We ran rev-vdW-DF2 on r2SCAN+rVV10 geometries on single palladium adatom on suspended monolayer ZrS₂ (1T polytype) without defects (remark: not checked against measurements; may not be converged) and found that its penetration barrier through the sheet from the landing site is 2.49 eV.
When the etch step (*NH)3SiF + HCl(g) → (*NH)2SiClF + *NH2 (HCl breaking the Si-N back bond; NH in place of three of the site's O neighbours) on α-cristobalite SiO₂(101) with 4.9 Q3 silanols per nm² (periodic surface cell, 1.63 nm² in area) is calculated with r2SCAN+rVV10 (remark: the saddle covers only a later part of the step), the ΔZPE of activation from the adsorbed state is 0.14 eV and the zero-point contribution to the energy of the transition state above the separated reactants is 0.20 eV.
When the reaction Mo(N(CH3)2)4(g) + 8/7 HCHO(g) → Mo(s) + 24/7 HN(CH3)2(g) + 4/7 HCN(g) + 8/7 CO(g) + 4/7 CH3(g) is calculated with optB88-vdW//rev-vdW-DF2 (remark: this method missed its lab check, putting depositions too far uphill), the ΔE_elec of reaction is 1.18 eV, the reaction free energy at 200 °C with each gas at 1 bar is -1.57 eV, the reaction free energy at 300 °C with each gas at 1 bar is -2.12 eV and the reaction free energy at 400 °C with each gas at 1 bar is -2.66 eV.
We ran rev-vdW-DF2 on the band of the bend of GeH bonded to three Ge (4 modes per cell) at the reacting site after the step SiH2Cl2(g) → SiHCl2* + H* (at two bonded surface atoms (bare Ge and bare Ge)) on otherwise H-covered Ge(110) (1.4 nm² cell) (remark: the product may have lower forms) and found that its intensity-weighted centroid of the harmonic frequencies is 540 cm^-1.
We ran ωB97M-V//ωB97X-D3(BJ) on the gas-phase dissociative ionization e⁻ + CoCp(CO)(N2) → CoCp(CO) + N2⁺ + 2 e⁻ (remark: not checked against measurements; a ground state's spin is unsure) and found that its 0 K thermochemical threshold energy is 16.02 eV.
When gaseous Ga(OMe)3 (name: trimethoxogallium) is calculated with binary-encounter-Bethe (BEB) theory on Hartree-Fock orbitals with an ωB97M-V threshold (remark: not checked against measurements), the maximum of the total ionization cross section σ_ion(E) for electron collisions is 15.5 Å² and the energy of the electron-impact ionisation cross-section maximum is 88 eV.
When gaseous RhO3 (name: rhodium trioxide) is calculated with PBE0-D3(BJ)//ωB97X-D3(BJ) (remark: not checked against measurements; the double hybrid and the other functionals disagree), the vertical electron affinity EA_v is 3.61 eV, the EA_ad is 3.71 eV and the anion VDE is 3.82 eV.
We ran ωB97M-V//r2SCAN+rVV10 on the reaction Zr* + 4 F* + 2 C2H6(g) → Zr vacancy + ZrF2(C2H5)2(g) + 2 HF(g) at a top Zr atom (originally bonded to already come out onto the surface, 6.4 Å from its site, and has 6 F) on fluorinated (1̄11) facet of m-ZrO₂ carrying 18.0 F per square nanometre (surface: rebuilt, cell area: 1.33 nm²) (remark: r2SCAN+rVV10 missed its lab check on which materials etch; the surface has many rebuilt forms, and lower ones may exist; the surface is metastable, as it has a lower form) and found that its ΔE_rxn per atom removed (overall reaction) is 7.46 eV.
We ran r2SCAN-D4//ωB97X-D3(BJ) on gaseous GaH2(NiPr2) (name: (diisopropylamido)dihydridogallium) (remark: not checked against measurements; the ion is at best metastable) and found that its EA_ad is 0.12 eV and its anion VDE is 0.80 eV.
We ran r2SCAN+rVV10 on HfCp(NMe2)3 adsorbed on bare TiN(111), ending in Ti (coverage 0.68 × 10¹⁴ cm⁻², molecular state) (remark: partly dissociated, with a bond stretched by over 18%; the slab's magnetism is unchecked; the slab's magnetism is probably much exaggerated; at best metastable, as a reacted form is lower in r2SCAN+rVV10) and found that its deformation energy of the surface is 0.08 eV, its deformation energy of the adsorbate is 4.86 eV, its E_int between the deformed adsorbate and surface is -8.33 eV and its non-local van der Waals contribution to the adsorption energy is -0.90 eV.
When the Pt(CH₂CHCH₂)₂···HCOOH precursor complex on the gas-phase protolysis pathway to Pt(CH₂CHCH₂)(HCOO) + CH₃CHCH₂ (spin singlet) is calculated with PBE0-D3(BJ)//ωB97X-D3(BJ) (remark: not checked against measurements), the 298 K enthalpy referenced to the isolated reactants is -32.0 kJ/mol.
We ran r2SCAN+rVV10 on one He atom in amorphous C₉₆H₅₄ (a-C:H, [H] = 36 at.%) (guest stationary in the most stable position of one cell, its centre 2.48 Å from the nearest atom of the empty glass, nearest guest–host pair He–H at 2.50 Å) (remark: the glass is a bond-switching model) and found that its helium partial charge from Bader analysis is -0.02 e, its maximum displacement magnitude among the glass matrix atoms is 0.02 Å and its energy cost of deforming the glass is 0.00 eV.
When a Ga atom (bonded to 4 O; 3.64 Å from the defect) at an O vacancy holding two H (charge 0; as two H on metals; the missing O was bonded to 4 Zn; nearest metals Zn at 1.9 Å, Zn at 2.0 Å, Zn at 2.1 Å, Zn at 2.1 Å and Zn at 3.7 Å) in amorphous In-Ga-Zn oxide (In:Ga:Zn = 1:1:4) is calculated with r²SCAN (remark: not checked against measurements; a learned potential made the glass; includes a lasting rearrangement of the glass; with the core hole its sign may differ), the Ga 1s XPS binding energy shift (initial-state approximation) referenced to the mean of all Ga sites in the defect-free film is -0.22 eV and the initial-state chemical shift of the Ga 1s XPS binding energy from the same atom's defect-free value is 0.10 eV.
We ran r2SCAN+rVV10 on the reaction Li* + F* + HI(g) → Li vacancy + LiI(g) + HF(g) at a top Li atom (originally bonded to 5 F) on LiF(100) (1.18 nm² cell) (remark: this method missed its lab check on which materials etch) and found that its ΔE_rxn per atom removed (overall reaction) is 3.64 eV.
When the reaction [C2H3O2]* + Ru(dmpd)2 → dmpd* + [C2H3O2]Ru(dmpd)* (Ru(dmpd)2 = bis(2,4-dimethylpentadienyl)ruthenium) at a full inhibitor layer of acetic acid (bound by AcOH → C2H3O2* + ½ H2; 7.6 per nm²), less one molecule per cell, on clean Ru(0001) surface (1.57 nm² periodic slab, gas held at 10 Pa) is calculated with transition-state theory on optB88-vdW//r2SCAN+rVV10 (remark: not checked against measurements; from a constrained structure, not a true saddle; with estimated vibrations), the lg(k/s⁻¹) for the reaction starting from the adsorbed state, 250 °C is -37.4.
We ran r2SCAN+rVV10//rev-vdW-DF2 on the reaction Ta((CH3)3CNH)(NH2)* → Ta((CH3)3CNH)(NH)* + H* on N-terminated ε-TaN(10-11) (remark: this method puts whole depositions too far uphill) and found that its ΔE of reaction with adsorbates at infinite separation is -1.00 eV.
We ran HSE06 on tetragonal (P42/nmc) Hf₀.₅Zr₀.₅O₂ co-doped with Al on 12.5% and Ce on 6.25% of the cation sites, with compensating vacancies on 3.12% of the O sites (zero pressure, one Hf₁₃Zr₁₃Al₄Ce₂O₆₂ SQS) (remark: not checked against measurements; the tetragonal cell is distorted, and is tetragonal only on average) and found that its mean electronic dielectric constant is 4.39.
We ran r2SCAN on HSE06 geometries on a W dopant on a Ga site in beta-Ga₂O₃ (charge +2, spin 1/2, on the Ga site with 6 O at a mean 2.00 Å, about Cs symmetry, nucleus: Ga with 4 O at 1.81 to 1.93 Å, 3.4 Å from the atom with the most spin) (remark: the isotropic part lacks core polarization; in a test radical the isotropic part was over 25% off the all-electron value) and found that its isotropic hf interaction constant a of ⁶⁹Ga is 7.21 MHz and its anisotropic part (A∥ − a_iso)/2 of the ⁶⁹Ga hyperfine interaction is 0.42 MHz.
When a Ga atom (bonded to 4 O at 1.81 to 1.95 Å) in amorphous In-Ga-Zn oxide (In:Ga:Zn = 2:2:1) (defect-free, quenched sample 6) is calculated with r²SCAN (remark: such values missed their lab check; a learned potential made the glass), the C_Q(⁷¹Ga) is -20.8 MHz and the EFG tensor asymmetry is 0.89.
When MoH(CO)₄(g) dissociating to MoH(CO)₃(g) and CO(g) is calculated with ωB97M-V//ωB97X-D3(BJ) (remark: not checked against measurements), the BDE(0 K) is 1.40 eV.
We ran r²SCAN on Mg-substituted m-phase HfO₂ (P21/c) with a Mg cation fraction of 3.12% and a compensating O-vacancy fraction of 1.56% (epitaxially strained to the (111) plane of the polar phase at +1% biaxial strain, in its own lowest-energy orientation, single Hf₃₁MgO₆₃ SQS) (remark: not checked against measurements) and found that its smallest pseudocubic lattice constant is 4.930 Å, its bpc (apc ≤ bpc ≤ cpc) is 5.085 Å and its longest pseudocubic lattice constant is 5.286 Å.
We ran HSE06-D3(BJ)//r2SCAN+rVV10 on the reaction Hf(C2H5)2* + F* + C2H6(g) → Hf(C2H5)3* + HF(g) at a top Hf atom (originally bonded to 6 F) on HfF₄(100) facet (periodic surface cell, 1.52 nm² in area) (remark: not checked against measurements) and found that its ΔE of ligand uptake is 2.95 eV.
We ran r²SCAN on an O atom (neighbours Ga at 1.75 Å (which has 3 O), Zn at 1.98 Å (5 O), Zn at 2.01 Å (4 O); 3.06 Å from the defect) at an O vacancy (charge +2; the missing O was bonded to 2 Ga and 1 Zn; nearest metals Ga at 2.3 Å, Ga at 2.8 Å, Zn at 3.4 Å and In at 4.0 Å) in amorphous InGaZnO4 of low density (5.24 g/cm³) (remark: such values missed their lab check; a learned potential made the glass) and found that its ¹⁷O C_Q is -5.49 MHz and its EFG tensor asymmetry is 0.76.
When the band of the antisymmetric deformation of SiH3 bonded to Si (2 modes per cell) at the reacting site after the step SiH4(g) → SiH3* + H* (at an adatom and the nearest rest atom (bare Si and bare Si)) on clean Si(111)-2×2 with adatoms (computational cell 1.5 nm² in area) is calculated with rev-vdW-DF2 (remark: not checked against measurements; the product may have lower forms), the IIR per cell (E ⊥ surface) is 0.0 km/mol.